compound, case, method, remark, core-level Zn 2p binding-energy shift (relative to its element's mean in the defect-free film) [eV]
amorphous Ga-Zn mixed oxide with a molar Ga-to-Zn ratio of 1:2, "Zn atom (neighbours O at 1.85, 1.90 and 1.95 Å; nearest metal Zn at 2.87 Å; 2.6 Å from the defect) at an O vacancy (charge +2; the missing O was bonded to 2 Ga and 2 Zn; nearest metals Zn at 2.1 Å, Ga at 2.2 Å, Ga at 2.5 Å, Zn at 2.6 Å and Zn at 3.1 Å)", HSE06 ΔSCF on r2SCAN geometries, "not checked against measurements; a learned potential made the glass; includes a lasting rearrangement of the glass; without the cell's charged background, about 0.2 eV higher per unit of positive charge", 0.72